Calculated properties

TaIr5Al4 (space group P4/mmm) by PBEsol => N(E) within ~0.4 eV of E_F 0.216 states/eV per atom
tetragonal Sr₈Sb₅S (space group I-4, #82), neutral missing antimony atom (site 1 of 2), 28 atoms per supercell by r2SCAN (remark: doubtful: the average over energy may be far from the value at the Fermi level itself, and can even change the other way) => N(E) within ~0.4 eV of E_F 0.102 states/eV per atom
L12 TiAl₃ by LDA => N(E) within ~0.4 eV of E_F 0.563 states/eV per atom
La3Sn4Bi (space group I4/mcm), Ga substituting for Sn, 1 in 16 by r2SCAN+SOC => N(E) within ~0.4 eV of E_F 0.531 states/eV per atom
tetragonal PdAuAgIn (space group P4₂/mmc, #131), neutral gold-on-indium antisite, 32 atoms per supercell by r2SCAN => N(E) within ~0.4 eV of E_F 0.327 states/eV per atom
orthorhombic MnPt₂Ni₅ (space group Pmmm, #47), neutral missing nickel atom (site 1 of 4), 32 atoms per supercell by PBEsol => N(E) within ~0.4 eV of E_F 1.427 states/eV per atom, spin polarization around the Fermi energy -20.92 %, total spin magnetic moment of the cell 25.9 μB, largest local spin magnetic moment μ_spin 3.251 μB
tetragonal Mg₄Sc₃Ag (space group P4/mmm, #123), titanium substituting for scandium (14-fold site), 1/12 substitution by r2SCAN (remark: doubtful: the cells may be in different spin or electronic states, so their differences needn't come from the stated change) => N(E) within ~0.4 eV of E_F 0.691 states/eV per atom
trigonal Co₂AgCu₃ (space group P3m1, #156), nickel substituting for copper (next to 3 Ag and 9 Cu), doped with 8.33% nickel by PBEsol => N(E) within ~0.4 eV of E_F 0.599 states/eV per atom, spin polarization around the Fermi energy -37.45 %, total spin magnetic moment of the cell 13.08 μB, largest local spin magnetic moment μ_spin 1.695 μB
rhombohedral Ta₂PtAl₃ (space group R-3m, #166), neutral missing tantalum atom, 24 atoms per supercell by HISS => N(E) within ~0.4 eV of E_F 0.316 states/eV per atom
monoclinic Ti₄Ta₃NbC₈ (space group C2/m, #12), phosphorus substituting for carbon (site 2 of 4), doped with 12.5% phosphorus by SCAN+rVV10 => N(E) within ~0.4 eV of E_F 0.341 states/eV per atom
A15 Nb₃Ir, lutetium substituting for niobium, doped with 8.33% lutetium by SCAN => N(E) within ~0.4 eV of E_F 0.605 states/eV per atom
monoclinic Hf₄TaC₃N₂ (space group Cm, #8) by MGGAC => N(E) within ~0.4 eV of E_F 0.230 states/eV per atom